{"formula": "4H-SiC", "case": "Ga-for-Si substitution (GaSi), 4H polytype, charge 0, spin 1/2, on the hexagonal site of Si, about C1 symmetry, nucleus: C with 3 Si at 1.85 to 1.87 Å and 1 Ga at 2.01 Å, 3.26 Å from the atom with the most spin", "xc": "DD-PBE0 on HSE06 geometries", "¹³C Fermi contact term a [MHz]": 7.90, "dipolar part of the ¹³C hyperfine interaction, (A∥ − A_iso)/2 [MHz]": 11.5, "Voronoi spin population of the atom [electrons]": 0.110}